Simulation summary

silver aluminate in R3m was studied in r2SCAN, where its closest Al–O contact distance equals 1.90 Å and its closest Ag–O contact distance equals 2.16 Å.
Mn₅Al in C2/m was studied in r2SCAN, where its DOS(E_F) equals 0.52 per eV per atom.
Within r2SCAN+U, CaLaFe₂O₆ in Pmn2₁ is found to have an avg. Bader charge (Ca) of 1.62 e, an avg. Bader charge (La) of 2.17 e, an avg. Bader charge (Fe) of 1.95 e and an avg. Bader charge (O) of -1.28 e.
Within r2SCAN+SOC, Ca₁₁InSb₉ in Iba2 is found to have a spin-orbit-induced spin splitting in the valence band of 8 meV and a conduction band spin-splitting energy of 6 meV.
Within r2SCAN, Ca₂Mg₃In in R3̄m is found to have a volume-specific absorption cross-section σ_abs/V of a small sphere in H₂O (400–700 nm) of 29 μm²/μm³ and a volume-specific absorption cross-section σ_abs/V of a small sphere in H₂O (700–1350 nm) of 3.8 μm²/μm³.
Within r2SCAN, Ce2Fe17H3 in R-3m is found to have an avg. Bader charge (Ce) of 1.45 e, an avg. Bader charge (Fe) of -0.08 e and an avg. Bader charge (H) of -0.50 e.
Y₂IrAu in Fm3̄m was studied in r2SCAN, where its ΔE_f equals -0.88 eV/atom.
Within r2SCAN+rVV10 shifted to the HSE06 gap, Sr6As2PCl3 in C2/m is found to have a calculated energy difference ΔE (absorption onset minus band gap) of 0.11 eV, a direct optical absorption onset E_onset at 10 μm⁻¹ of 2.48 eV, an optical absorption coefficient for vertical transitions at a wavelength of 589 nm of 0.00 per μm and an ideal PCE at 0.5 μm absorber thickness (direct transitions only) of 17.9 %.
Within r2SCAN+rVV10, C15H15F2NO3 in P-1 is found to have an electron effective mass of 8.20 m_e.
TiNiPt₂ in P4/mmm was studied in r2SCAN, where its absolute value of the nuclear quadrupole coupling constant of nickel equals 10.8 MHz and its highest zero-field quadrupole resonance frequency of the Ni nuclei equals 5.40 MHz.
Within r2SCAN, Y(SeO₃)F in P1̄ is found to have a single-crystal elastic constant C45 of -4.5 GPa, a single-crystal elastic constant C46 of -0.4 GPa and a single-crystal elastic constant C56 of -0.1 GPa.
Within r2SCAN, TiMoGa in I4/mmm is found to have an absolute value of the nuclear quadrupole coupling constant of molybdenum of 2.25 MHz, a highest zero-field quadrupole resonance frequency of the Mo nuclei of 0.669 MHz, an electric field gradient V_zz at Ga of -3.68 ×10²¹ V/m², an EFG asymmetry (Ga) of 0.00, an absolute value of the nuclear quadrupole coupling constant of gallium of 15.2 MHz and a highest zero-field quadrupole resonance frequency of the Ga nuclei of 7.60 MHz.